Computed values

amorphous Si3N4 with 4.3 NH2 and 4.3 NH per nm², 1-hexyne adsorbed, 1.16 nm² cell
functional: r²SCAN+rVV10
remark: not checked against measurements; one patch of a glass that a learned potential made; the slab has a lower form
molecular adsorption energy (negative if bound): -0.79 eV